DFT results

[rev-vdW-DF2] 4H-SiC(0001) surface with 1 ML OH (one per outermost Si atom), ordered monolayer of the aminosilane C16H34F3NSi (O-H* + R-SiMe2(NMe2) → O-SiMe2R* + HNMe2, R = 12,12,12-trifluorododecyl), 2.04 molecules per square nanometre, with 1 in the computational cell (remark: not checked against measurements; on the hexagonally stacked one of this polytype's two terraces; the reference surface relaxed to a lower form): average reaction energy per adsorbate (uncoated surface and gas as reference, negative = favourable) = -1.02 eV, areal reaction energy ΔE/A (uncoated surface and gas as reference, ΔE < 0 favorable) = -2.1 eV/nm²
[optB88-vdW on rev-vdW-DF2 geometries] bare TiC(100), ordered monolayer of the amine C12H27N (R-NH2 → RNH2*, R = dodecyl), 3.57 molecules per nm², 1 per cell (remark: not checked against measurements): average reaction energy per adsorbate (uncoated surface and gas as reference, negative = favourable) = -2.25 eV
[optB88-vdW on rev-vdW-DF2 geometries] bare WC(0001), ending in W, ordered monolayer of the phosphonic acid C8H19O3P (R-PO(OH)2 → RPO3H* + ½ H2, R = octyl), 3.9 molecules per square nanometre, with 2 in the computational cell (remark: not checked against measurements): average reaction energy per adsorbate (uncoated surface and gas as reference, negative = favourable) = -3.65 eV
[rev-vdW-DF2] bare Al(111) surface, ordered monolayer of the alkyne C6H10 (R-C≡CH → RCC* + ½ H2, R = butyl), 4.15 molecules per square nanometre, with 2 in the computational cell (remark: not checked against measurements; a thicker slab binds a little more weakly): average reaction energy per adsorbate (uncoated surface and gas as reference, negative = favourable) = -0.81 eV, areal reaction energy ΔE/A (uncoated surface and gas as reference, ΔE < 0 favorable) = -3.4 eV/nm²
[r2SCAN+rVV10 on rev-vdW-DF2 geometries] bare Ir(111) surface, ordered monolayer of the sulfonic acid C4H10O3S (R-SO3H → RSO3* + ½ H2, R = butyl), 4.49 molecules per square nanometre, with 2 in the computational cell (remark: not checked against measurements; a thicker slab probably binds a little more strongly): average reaction energy per adsorbate (uncoated surface and gas as reference, negative = favourable) = -1.42 eV
[optB88-vdW on rev-vdW-DF2 geometries] bare (10-10) surface of AlN, ordered monolayer of the thiol C12H23F3S (R-SH → RS* + H*, R = 12,12,12-trifluorododecyl, H* on a surface anion), 2.59 molecules per square nanometre, with 2 in the computational cell (remark: not checked against measurements): average reaction energy per adsorbate (uncoated surface and gas as reference, negative = favourable) = -4.38 eV
[r2SCAN+rVV10 on rev-vdW-DF2 geometries] bare (10-10) surface of GaN, ordered monolayer of the phosphonic acid C12H27O3P (R-PO(OH)2 → RPO3H* + H*, R = dodecyl, H* on a surface anion), 4.06 molecules per square nanometre, with 2 in the computational cell (remark: not checked against measurements; protons moved, so the layer isn't quite the equation's product): average reaction energy per adsorbate (uncoated surface and gas as reference, negative = favourable) = -5.53 eV
[BEEF-vdW on rev-vdW-DF2 geometries] bare W(110) surface, ordered monolayer of the carboxylic acid C13H23F3O2 (R-COOH → RCOO* + ½ H2, R = 12,12,12-trifluorododecyl), 4.72 molecules per square nanometre, with 1 in the computational cell (remark: not checked against measurements; a carboxylate has bent over, and binds through its carbon too): average reaction energy per adsorbate (uncoated surface and gas as reference, negative = favourable) = -2.37 eV